Calculated properties

- Bi8AuPd in C222, orthorhombic, -3% biaxial strain in the (100) plane: r²SCAN longest distance from Au to its first shell of neighbours 3.037 Å, strain normal to the (100) plane 3.403 %
- AuBiH4 in Cmmm, at 2 GPa: rev-vdW-DF2 longest distance from Au to its first shell of neighbours 1.927 Å, change in volume -3.661 %
- Ni2AuIn3 in Cmmm, +2% uniaxial strain along [010]: GGA-PBE longest distance from Au to its first shell of neighbours 2.879 Å, mean transverse strain -0.589 %
- Cs2Au2I3Cl3 in Fmm2: GGA-PBE longest distance from Au to its first shell of neighbours 2.710 Å
- In12CuAg2Au in Pmm2, orthorhombic: r²SCAN longest distance from Au to its first shell of neighbours 2.989 Å
- AuLiI4 in P2_1/c, monoclinic, +0.5% biaxial strain in the (001) plane: PBE+D3(BJ) longest distance from Au to its first shell of neighbours 2.691 Å, strain normal to the (001) plane -0.448 %
- GaIn3Ag3Au in Amm2, orthorhombic, -1% biaxial strain in the (010) plane: GGA-PBE longest distance from Au to its first shell of neighbours 3.238 Å, strain normal to the (010) plane 1.354 %
- AuLa in Cmcm, orthorhombic, at 2 GPa: GGA-PBEsol longest distance from Au to its first shell of neighbours 3.176 Å, change in volume -2.534 %
- AuSn2Sb2 in Aea2, -2% biaxial strain in the (001) plane: GGA-PBEsol longest distance from Au to its first shell of neighbours 2.944 Å, strain normal to the (001) plane 2.523 %
- In4Au in Ccce, orthorhombic, +2% biaxial strain in the (010) plane: r²SCAN longest distance from Au to its first shell of neighbours 2.877 Å, strain normal to the (010) plane -2.462 %
- Zn2AuMn3 in Cmmm, orthorhombic, +0.8% uniaxial strain along [001]: GGA-PBEsol longest distance from Au to its first shell of neighbours 2.724 Å, mean transverse strain -0.408 %
- AuCoSe4 in P2_1/c, monoclinic, +1% biaxial strain in the (001) plane: GGA-PBE longest distance from Au to its first shell of neighbours 3.018 Å, strain normal to the (001) plane -0.774 %
- Au3Pd2Ir in C2/m, monoclinic, -1.6% biaxial strain in the (100) plane: GGA-PBEsol longest distance from Au to its first shell of neighbours 2.898 Å, strain normal to the (100) plane 2.109 %
- Sn2CuAu in Imm2, orthorhombic: GGA-PBE longest distance from Au to its first shell of neighbours 2.934 Å
- InAu in Cmmm, orthorhombic, at 4.5 GPa: GGA-PBE longest distance from Au to its first shell of neighbours 3.007 Å, change in volume -7.105 %
- Sn2In2Ag2Au3 in Imm2, orthorhombic, -0.75% biaxial strain in the (100) plane: GGA-PBE longest distance from Au to its first shell of neighbours 2.906 Å, strain normal to the (100) plane 1.017 %
- AuAgGa4 in Pmn21, +1.6% biaxial strain in the (010) plane: GGA-PBEsol longest distance from Au to its first shell of neighbours 2.958 Å, strain normal to the (010) plane -1.566 %
- Al6AuPtLa2 in Cm, monoclinic, at 4 GPa: GGA-PBEsol longest distance from Au to its first shell of neighbours 2.533 Å, change in volume -3.792 %
- AuMnZr in C2/m, monoclinic, -2% biaxial strain in the (010) plane: GGA-PBEsol longest distance from Au to its first shell of neighbours 3.137 Å, strain normal to the (010) plane 3.493 %
- AuAg9In2 in Cmmm, +2.4% biaxial strain in the (001) plane: GGA-PBE longest distance from Au to its first shell of neighbours 3.042 Å, strain normal to the (001) plane -4.084 %
- ordered Na2AuSb0.5As0.5 in Amm2, orthorhombic: GGA-PBE longest distance from Au to its first shell of neighbours 2.999 Å
- Au2P3 in C2/m, at 6 GPa: GGA-PBE longest distance from Au to its first shell of neighbours 2.330 Å, change in volume -6.285 %